First-principles data

PET-OMat-S (machine-learned potential) gives Hf2ZrV2O10 [R3m] a volume of 10.3 Å³/atom.
PBEsol predicts that TaNbSi2 [Immm] has a formation energy of -0.35 eV/atom.
rigid-ion Morse (force field) predicts that cubic SrTiO3 (+3% uniaxial strain along [111], other dimensions held) has an energy relative to the unstrained cell of 10.84 meV/atom and a uniaxial stress, positive in tension of 9.354 GPa.
Stillinger-Weber (force field) gives ordered ZnSe0.5S0.5 [P3m1] (-1% uniaxial strain along [11-20]) an energy relative to the unstrained cell of 0.566 meV/atom and a uniaxial stress, positive in tension of -0.855 GPa.